Calculated properties

anatase TiO2, Mn_Ti center, ground-state structure at each charge state q; HSE (remark: the supercell may bias an open shell's anisotropy; a doubtful electronic state; it may have changed its form; not checked against measurements); E_form(ε_biax = -2%) − E_form(ε_biax = 0), (001) plane, q = -1, E_F = E_V: 90 meV
CuAl2 [I4/mcm], In on Al's site, rich limits set by the pure elements or spontaneous vacancies, ignoring other compounds; PBEsol on r²SCAN geometries (remark: not checked against measurements); E_sol(In), Cu-rich, μ_In = E_bulk(In): 0.34 eV; E_sol(In), Al-rich, μ_In = E_bulk(In): 0.60 eV
TiN(100) (clean surface), reaction Ru(tmm)(CO)3 → Ru(tmm)(CO)2* + CO* (Ru(tmm)(CO)3 = tricarbonyl(trimethylenemethane)ruthenium) at a full inhibitor layer of acetic acid (bound by AcOH → C2H3O2* + ½ H2; 5.6 per nm²), 1.78 nm² supercell, gas pressure 10 Pa; transition-state theory on r²SCAN+rVV10 (remark: not checked against measurements; from a constrained structure, not a true saddle; its electronic state is in doubt; the final products' energy is unknown; with estimated vibrations); log10 of the net rate per site in s⁻¹ at 150 °C, ignoring competing reactions: -36.2; log10 of the net rate per site in s⁻¹ at 250 °C, ignoring competing reactions: -29.7; log10 of the net rate per site in s⁻¹ at 350 °C, ignoring competing reactions: -25.3
gas-phase reaction AlH3 → AlH2 + H; ωB97M(2)//PBE0-D3(BJ) (remark: not checked against measurements); reaction enthalpy for bond cleavage at 298 K: 356.1 kJ mol⁻¹
dissociative electron attachment to gas-phase SiF yielding F⁻ and Si; r²SCAN-D4//ωB97X-D3(BJ) (remark: not checked against measurements); thermochemical threshold E_th(0 K): 2.75 eV
pristine (0001) facet of α-phase Al2O3, surface Al atom (bonded to 3 O, and to Cl of the adsorbate; 0.2 Å above the adsorbate-free surface's top heavy atom; one of 2 alike) beside intact adsorbed Si2Cl6, adsorbate coverage of 0.73 per nm²; HSE06 ΔSCF on r²SCAN+rVV10 geometries (remark: its lab check passed, but had no case like this; at best metastable, as a reacted form is lower); Al 2p3/2 binding energy shift relative to the substrate peak: 0.22 eV
Nb grown pseudomorphically on clean θ-TaN(0001) with Ta termination; GGA-PBEsol (remark: the same calculation in r2SCAN+rVV10 missed its lab check on wetting); formation energy per atom of monolayer 1 relative to the unstrained bulk metal (negative = wetting): -0.20 eV; layer-resolved formation energy per atom, ML 2, relative to unstrained bulk metal: 0.12 eV; layer-resolved formation energy per atom, ML 3, relative to unstrained bulk metal: 0.10 eV; areal energy cost of depositing the first monolayer from the bulk metal (negative if favorable): -0.43 J m-2
isolated system of one neutral strontium atom and one neutral rhenium atom, collision treated classically, repulsive wall only, lowest state found, as a function of relative translational energy; scalar-relativistic r²SCAN (remark: not checked against measurements); momentum-transfer cross section at 100 eV: 4.97 Å²; momentum-transfer cross section at 300 eV: 3.25 Å²; momentum-transfer cross section at 1000 eV: 1.87 Å²; momentum-transfer cross section at 3000 eV: 1.03 Å²
Si site occupied by Mg in a stack of amorphous SiO2 between two Ru(0001) contacts with an extra 1.1 O per nm², z = 2.8 Å from the electrode's outer plane, interface 1, 4 O coordination, 10.5×10¹³ cm⁻²; HSE (remark: one site in one model; run without spin); number of electrons the electrode gains from the defect, from Bader analysis: -0.91; Bader effective charge of the Mg atom (negative = electrons gained): 1.76 e
hydroxylated β-Ga2O3(010) slab carrying 5.8 bridging and 5.8 terminal OH groups per square nanometer, band of the bend of OH bonded to Ga (the 2nd highest in wavenumber of 4 such; 2 modes per cell), cell covering 1.4 square nanometres; r²SCAN+rVV10 (remark: such values missed their lab check in r2SCAN+rVV10; noisy force constants); harmonic wave number of the lowest-energy mode in the band: 946 1/cm; highest harmonic normal-mode frequency within the band: 952 1/cm
amorphous mixed oxide of indium, gallium and zinc in the atomic proportions 1:1:2, O atom (bonded to 1 Ga and 2 Zn; 2.70 Å from the defect) at an O vacancy (charge 0; the missing O was bonded to 1 In and 2 Zn; nearest metals In at 1.8 Å, Zn at 1.8 Å, Zn at 2.2 Å, Zn at 2.8 Å and In at 3.4 Å); LAK on r²SCAN geometries (remark: such values missed their lab check; a learned potential made the glass); electric quadrupole coupling constant C_Q of the O-17 nucleus: 4.04 MHz
adsorbate-free m-HfO2(-111), reaction Hf* + CH3COOH(g) → Hf(CH3COO)* + H* (on O) at a top Hf atom (originally bonded to 6 O), simulation cell with a 1.31 nm² cross-section parallel to the surface; HSE06-D3(BJ)//r²SCAN+rVV10 (remark: not checked against measurements); energy of reaction for ligand uptake: -2.90 eV
reaction AlH2(AsH3)(g) + e⁻ → AlH(AsH3)(g) + H⁻(g); CCSD(T)//ωB97X-D3(BJ) (remark: not checked against measurements); thermochemical threshold E_th(0 K): 1.59 eV
3C-SiC, V_C center, 3C polytype, charge +1, spin 1/2, about Cs symmetry, nucleus: Si with 3 C at 1.86 to 1.90 Å, 3.04 Å from the atom with the most spin; HSE (remark: the isotropic part lacks core polarization); Fermi-contact hyperfine coupling a for silicon-29: -105 MHz; b(²⁹Si) (A∥ = a + 2b): -15.4 MHz
SiH3N(CH3)2_ads → SiH2N(CH3)2_ads + H_ads on silicon-terminated CoSi2(111); optB88-vdW//rev-vdW-DF2 (remark: the same calculation in rev-vdW-DF2 missed its lab check; the saddle is mainly another motion than the bond's breaking); forward barrier E_a,fwd, referenced to the adsorbed reactant: 0.49 eV; E_TS relative to the gas-phase reactant: -0.54 eV
gas-phase reaction ZrCp2Me2 → ZrCpMe2 + Cp; a collision-limit estimate on PBE0-D3(BJ) (remark: not checked against measurements); log10 of the upper limit to the high-pressure-limit rate constant (s⁻¹) at 200 °C: -23.8; log10 of the upper limit to the high-pressure-limit rate constant (s⁻¹) at 300 °C: -15.8; log10 of the upper limit to the high-pressure-limit rate constant (s⁻¹) at 400 °C: -10.3
methylated amorphous SiO2 as a model for SiOCH, with 2.8 Si–CH3 nm⁻² and 1.4 OH nm⁻², bis(diethylamino)silane adsorbed, 1.45 nm² supercell, gas pressure 10 Pa; transition-state theory on HSE06-D3(BJ)//r²SCAN+rVV10 (remark: not checked against measurements; one patch of a glass that a learned potential made; the slab may have a lower form); log10 of the fractional coverage of physisorbed or chemisorbed intact molecules in equilibrium with the gas at 250 °C, not counting reactions: -5.7
Ag at the Cu(111)/TiN(111) coincidence interface with N-terminated TiN, one solute atom per 0.66 nm², with TiN strained -2.4% and -2.4% to fit a 4:3 surface-cell match at 30° rotation; r²SCAN (remark: this method missed its lab check; an idealized interface, with no sites tried inside the TiN); free-surface minus interface segregation energy per solute atom (Rice-Wang, negative = embrittling), with the solute on the Cu fracture surface: -0.57 eV; change in the Griffith work of interfacial separation due to the solute (solute on the Cu fracture surface): -0.14 J m-2
amorphous ternary oxide containing indium and gallium in a mole ratio of 1 to 1, O atom (bonded to 4 In; 2.96 Å from the defect) at interstitial H (charge +1; as a hydroxyl; nearest metals In at 2.7 Å, In at 2.7 Å, In at 2.9 Å, Ga at 2.9 Å and In at 3.0 Å); HSE06 on r²SCAN geometries (remark: such values missed their lab check; a learned potential made the glass); electric quadrupole coupling constant C_Q of the O-17 nucleus: 1.52 MHz
oxidation of the Ge–Si bond in the SiGe cluster model Ge(SiH3)(OH)2-SiH3 by H2O2 in aqueous solution, 4 extra explicit H2O, [etchant] = 1 M, multistep oxidation pathway; r²SCAN-D4/SMD//B3LYP-D4 (remark: this method missed its lab check; the change with temperature is unreliable; ωB97M-V's barriers for Ge and SiGe are far above those from measured etch rates); lg(k/s⁻¹) per bond from Eyring theory at 80 °C and c(etchant) = 1 mol/L: 2.0
the gas-phase dissociative ionization e⁻ + V(O)H → VO + H⁺ + 2 e⁻; PBE0-D3(BJ)//ωB97X-D3(BJ) (remark: not checked against measurements); thermochemical threshold E_th(0 K): 15.94 eV
amorphous Si3N4 with 4.3 NH2 and 4.3 NH per 100 Å² of surface, reaction [C4H11N]* + HfCl4 → [C4H11N]·HfCl4* at a full inhibitor layer of butylamine (bound by BuNH2 → C4H11N*; 1.7 per nm²), 1.16 nm² supercell, gas pressure 10 Pa; transition-state theory on r²SCAN+rVV10 (remark: not checked against measurements; an unconfirmed saddle; its edge-sharing tetrahedra may be unusually reactive; one patch of a glass that a learned potential made; the product can fall back, so it assumes a further step that takes 1 s; the reference layer relaxed to a lower form; the separated products may be too high; the slab has a lower form; with estimated vibrations); log10 of the net rate per site in s⁻¹ at 150 °C, ignoring competing reactions: -9.9; log10 of the net rate per site in s⁻¹ at 250 °C, ignoring competing reactions: -8.0; log10 of the net rate per site in s⁻¹ at 350 °C, ignoring competing reactions: -6.7
rhombohedral-stacked WSe2 bilayer in the AbA BcB configuration, at 4 GPa vertical pressure, sites listed from the bottom up, capitals for anions; rev-vdW-DF2 with spin-orbit coupling (remark: not checked against measurements); vacuum-aligned VBM at Γ (upper-side vacuum): -4.982 eV; layer 1 character of the valence-band maximum (bottom layer = 1): 46 %; layer 2 character of the valence-band maximum (bottom layer = 1): 54 %; vacuum-aligned CBM at fractional position 0.56 along Γ→K (top-side vacuum reference): -4.040 eV; layer-projected weight of the conduction band minimum (CBM) on layer 1 from the bottom: 66 %; layer-projected weight of the conduction band minimum (CBM) on layer 2 from the bottom: 34 %
m-ZrO2, O_i center, q = 0, 3-coordinate O site, point group C1; HSE06 at r²SCAN's lattice; length of the defect's O-O bond: 1.446 Å
bare rutile SnO2(110), surface O atom (bonded to 2 Sn, and to Mo of the adsorbate; 0.1 Å below the adsorbate-free surface's top heavy atom) beside the adsorbed product of the step MoO2Cl2 → MoO2Cl* + Cl*, coverage 0.78 per nm²; r²SCAN+rVV10 (remark: the product may have lower forms); min. O-Sn bond distance: 2.13 Å; longest O–Sn bond: 2.23 Å; O–Mo bond length to the adsorbate: 1.93 Å
Ru at the coincidence boundary between Mo (110) and TiN (001), substitutional solute on the Mo sublattice at 3.2 Å from the interfacial plane, 0.84 nm² per solute, 12:10 supercell matching, rotation 26.2°, in-plane strain in TiN of -1.9% and -4.1%; r²SCAN (remark: not checked against measurements; an idealized interface, with no sites tried inside the TiN); energy change on moving the solute from a substitutional site in bulk Mo to the segregation site: -0.61 eV
amorphous ternary oxide containing gallium and zinc in a mole ratio of 1 to 2, Zn atom (bonded to 4 O; 2.92 Å from the defect) at interstitial H (charge -1; as H on metal; nearest metals Ga at 1.6 Å, Zn at 1.8 Å, Zn at 2.8 Å, Ga at 2.9 Å and Ga at 2.9 Å); r²SCAN (remark: such values missed their lab check; a learned potential made the glass; usually not the lowest form at this charge); ⁶⁷Zn quadrupolar coupling constant C_Q: 15.0 MHz; EFG asymmetry parameter η: 0.35
adsorbate-free W(110), Hf atom (bonded to 3 N and 5 C) of intact adsorbed HfCp(NMe2)3, adsorbate coverage of 0.88 per nm²; RPBE ΔSCF on r²SCAN+rVV10 geometries (remark: its lab check passed, but had no case like this; its calibration, in a metal, may not carry over; less sure for a transition metal in a compound); Hf 4f7/2 core-level binding energy (CLBE, Fermi-level reference, aligned to one measured peak): 15.59 eV
amorphous mixed oxide of indium, gallium and zinc in the atomic proportions 3:1:2, Zn atom (bonded to 4 O at 1.92 to 2.00 Å), defect-free quenched configuration #5; r²SCAN (remark: such values missed their lab check; a learned potential made the glass); ⁶⁷Zn quadrupolar coupling constant C_Q: 24.3 MHz; EFG asymmetry parameter η: 0.75
titanium-doped wurtzite ZnO (4.17% of the cation sites) with 4.17% compensating cation vacancies, stress-free, Zn44Ti2O48 SQS supercell, one configuration, monodomain; DFT-LDA (remark: the same calculation in r2SCAN+rVV10 missed its lab check); d33 piezoelectric coefficient: 14.2 pm/V; d31 piezoelectric coefficient: -6.9 pm/V; d15 piezoelectric coefficient: -13.6 pm/V; piezoelectric strain coefficient d33,f of a laterally clamped film, along c: 6.94 pm/V
elementary step AlH(CH3)2Br* + * → AlH(CH3)Br* + CH3* on Al-terminated Al3Ti(110); harmonic transition-state theory on RPBE//rev-vdW-DF2 (remark: the saddle is mainly another motion than the bond's breaking); 200 °C forward rate constant, log10(k/s⁻¹): 10.1; 300 °C forward rate constant, log10(k/s⁻¹): 10.6; 400 °C forward rate constant, log10(k/s⁻¹): 10.9; log10 k_b (s⁻¹ per site, unit coverages) at 300 °C: 6.7
BAs [F-43m], 1/6[11-2](111) slip, glide set, biaxially compressed by 2% parallel to the slip plane; PBEsol on r²SCAN geometries (remark: not checked against measurements); unstable stacking energy, atoms relaxed only perpendicular to the fault plane: 2545 mJ/m²; γ-surface energy at the full slip vector, atoms relaxed only perpendicular to the slip plane: -16.1 mJ/m²